First-principles data

Within HSE06 hybrid DFT, C₇H₈ClNO₂ (#14) is found to have a calculated band gap of 4.5 eV.